Calculated properties

## MoSi2 (I4/mmm), V migration by the interstitial mechanism
DFT-r2SCAN results
m_V at the TS: 0 μB
relaxation volume ΔV_rel at the transition state: 22.6 Å3
minimum V-Si distance at the transition state: 2.06 angstrom
minimum V-Mo distance at the transition state: 2.40 angstrom